When Cd₂Mg₃ZnO₆ [Cm] is calculated with DFT (PBE), the ΔE_mix vs. Cm CdZn₂O₃ and Cm CdMg₂O₃ is -3.181 meV/atom.